r²SCAN gives TiPtAuAl (F-43m) a colour parameter L* of 71, a CIE a* of -1, a b* coordinate in CIELAB colour space of 0.00 and a metric chroma C*_ab of 1.